Calculated properties

MgBeSbH [No. 156] was studied in GGA-PBEsol, where its volume per atom equals 15 Å³/atom.